| Crystal | Symmetry | System | Theory | one-shot GW band gap [eV] |
|---|---|---|---|---|
| sodium rhenium phosphide (NaReP2) | P6_3/mmc | - | derived from G₀W₀@r2SCAN | 1.38 |
| barium niobium telluride (BaNb2Te4) | Pmm2 | - | derived from G₀W₀@r2SCAN | 0.49 |
| InGeTe3 | P-31m | - | derived from G₀W₀@r2SCAN | 1.15 |
| AlOCl (aluminum chloride oxide) | Pca2_1 | - | derived from G₀W₀@r2SCAN | 7.66 |
| sodium scandium sulfide (NaScS2) | R-3m | - | G₀W₀@r2SCAN | 3.45 |
| NaNbTe2 | R3m | gap: G0W0, wavelength: 1064, thickness: 500 | derived from G₀W₀@r2SCAN | 0.77 |
| ordered GeTe0.5Se0.5 | R3m | - | derived from G₀W₀@r2SCAN | 0.78 |
| BaGaSnH | P-3m1 | - | derived from G₀W₀@r2SCAN | 0.57 |
| NbO(PO4) | Imm2 | - | derived from G₀W₀@r2SCAN | 5.39 |
| Nb3TeBr7 | P3m1 | - | derived from G₀W₀@r2SCAN | 1.48 |
| InHfCl4F | C2/m | - | derived from G₀W₀@r2SCAN | 4.84 |
| barium indium tin hydride (BaInSnH) | P3m1 | - | derived from G₀W₀@r2SCAN | 0.82 |